amorphous In-Ga-Zn oxide (In:Ga:Zn = 10:1:1), O atom (bonded to 3 In and 1 Zn; 2.75 Å from the defect) at interstitial H (charge -1; as H on metal; nearest metals Zn at 1.9 Å, Ga at 2.0 Å, In at 2.1 Å, In at 3.1 Å and In at 3.1 Å)
functional: LAK on r2SCAN geometries
remark: such values missed their lab check; a learned potential made the glass; usually not the lowest form at this charge
¹⁷O quadrupole coupling constant (C_Q): 3.66 MHz